crystal  space group  system  theory  calculated lowest direct bandgap [eV]  experimental value
rock-salt NaF  Fm-3m  at 8 GPa  DFT (LDA)  6.801  NaF (Fm-3m) at ambient pressure: band gap 11.5 eV
Sn3S2Se4  -  sheet, +1.6% biaxial strain in its plane  hybrid DFT (HSE06)  1.630  -